CaLaSn (P4/nmm, no. 129) was studied in r2SCAN, where its resistivity–mean free path product along the worst axis equals 69.3 ×10⁻¹⁶ Ω m² and its current spin polarisation P equals 83 %.
AgAu6Zr (C2/m, no. 12) was studied in r2SCAN, where its resistivity–mean free path product along the worst axis equals 18.8 ×10⁻¹⁶ Ω m².
Ni5PtSn2 (I4/mmm) was studied in r2SCAN, where its resistivity–mean free path product along the worst axis equals 33.9 ×10⁻¹⁶ Ω m².
Within r2SCAN, CeLaRu2Sn2 (Cm, no. 8) is found to have a resistivity–mean free path product along the worst axis of 68.8 ×10⁻¹⁶ Ω m².